In_Si (site 1 of 6) in triclinic ordered Si1.5Ge0.5C in P1, #1 (substituted fraction x = 1/12) was studied in DFT (PBEsol), where its electronic DOS in a window of about ±0.4 eV centered on the Fermi energy equals 0.116 states/eV per atom.
Within DFT (PBEsol), a film with its surfaces parallel to the (001) planes of NiPd2 (~12 Å slab cut parallel to {110} of the cubic parent structure, with Pt occupying the outermost Pd sites) is found to have an electronic DOS in a window of about ±0.2 eV centered on the Fermi energy of 1.697 states/eV per atom, a spin polarization around the Fermi energy of -64.19 % and a largest on-site spin moment of 0.931 μ_B.